First-principles data

Task: estimate the r²SCAN+rVV10 result for MnPSe3 (R-3).
Answer: mean electron mass 1.10 electron masses

Q: What does r²SCAN+rVV10 give for In1 S1 Se1 Y1 (R3m, no. 160)?
A: The mean electron mass is 0.82 electron masses.

Q: What does r2SCAN give for O2 Rb2 (Cmce, no. 64)?
A: The mean electron mass is 1.20 electron masses.

Task: estimate the r²SCAN+rVV10 result for C12H10CuN6O3 (P-1, no. 2).
Answer: mean electron mass 41.00 electron masses

Q: What does r2SCAN give for Li8 O6 Ta1 (P-1, no. 2)?
A: The mean electron mass is 5.60 electron masses.

Task: estimate the r²SCAN+U result for Co1 Nb1 O7 Sr3 (Aea2, no. 41).
Answer: mean electron mass 0.51 electron masses

Q: What does r2SCAN give for Sr2CuTeO6 (I4/m)?
A: The mean electron mass is 7.60 electron masses.

Task: estimate the r²SCAN+rVV10 result for Ag1 Ca1 Te3 Tm1 (P2_1/m, no. 11).
Answer: mean electron mass 0.36 electron masses

Task: estimate the r²SCAN+U result for Cr3 Mn5 O16 (Cm, no. 8).
Answer: mean electron mass 3.70 electron masses

Q: What does r2SCAN give for F3 Ga2 O9 P3 (P6_3/m, no. 176)?
A: The mean electron mass is 0.56 electron masses.

Q: What does r2SCAN give for SrCa2AsN (P4/mmm)?
A: The mean electron mass is 0.25 electron masses.

Q: What does r²SCAN+U+rVV10 give for Cs3W2NCl10 (I4/mmm)?
A: The mean electron mass is 2.40 electron masses.